First-principles data

| Compound | Case | Functional | Remark | Result |
|---|---|---|---|---|
| freestanding HfO2 membrane with (010) faces and 6 cation layers, derived from the monoclinic P21/c polymorph | each face losing 1 O per 26 Å² and gaining 2 Cl for every O lost | r2SCAN+rVV10 | not checked against measurements | percent change in the distance between cation planes 1 and 2 with respect to the bulk (counting inward from each surface and averaging the two) 3.8 %; percent change in the distance between cation planes 2 and 3 with respect to the bulk (counting inward from each surface and averaging the two) -0.1 %; percent change in the distance between cation planes 3 and 4 with respect to the bulk (counting inward from each surface and averaging the two) 0.3 % |
| isolated slab with 8 metal-atom layers built from bulk ferroelectric Pca21 ZrO2 in the (011) orientation | polar axis [001], adsorbates: Cl⁻ (positive face) and H⁺ (negative face), 1 each per 38 Å² | r2SCAN+rVV10 | not checked against measurements | relaxation of the metal-layer spacing d_1,2 compared with the bulk crystal (first layer on the positive side of the polarization) -21.7 %; relaxation of the metal-layer spacing d_2,3 compared with the bulk crystal (first layer on the positive side of the polarization) 10.5 %; relaxation of the metal-layer spacing d_3,4 compared with the bulk crystal (first layer on the positive side of the polarization) -3.3 %; relaxation of the metal-layer spacing d_4,5 compared with the bulk crystal (first layer on the positive side of the polarization) 2.6 %; relaxation of the metal-layer spacing d_5,6 compared with the bulk crystal (first layer on the positive side of the polarization) -2.4 %; relaxation of the metal-layer spacing d_6,7 compared with the bulk crystal (first layer on the positive side of the polarization) 4.9 % |
| slab model of the antipolar orthorhombic Pbca Hf0.5Zr0.5O2 (100) surface (free-standing, 2 cation layers) | indexed with a = 10.0 Å, b = 5.2 Å, c = 5.1 Å, alternating Hf/Zr layers, no adsorbates | r2SCAN+rVV10 | this method missed its lab check | percent change in the distance between cation planes 1 and 2 with respect to the bulk (counting inward from each surface and averaging the two) -7.0 % |